DFT results

Formula	Case	Theory	Remark	Estimated outward translational kinetic energy of emitted H2O far from the surface, given a recoil of 1.717 eV [eV]
rearranged form of amorphous HfO2 with F, then modified (added HF: 1.7 per nm²)	recoil ejection of H2O from the surface, kick along the outward normal to the group H2O as a whole, which has 1 O-Hf bond to the surface and whose O lies 0.58 Å below the highest atom, 1.19 nm² cell at 0 K	r²SCAN molecular dynamics	not checked against measurements; may be off, as the trajectory didn't conserve energy well; a learned potential made the glass	0.07